[HSE06 hybrid DFT] Sb2O5 (C2/c): calculated band gap Eg = 2.33 eV; vs measured: Sb2O5 (phase not stated): band gap = 3.0 eV (anodic passive film on the metal)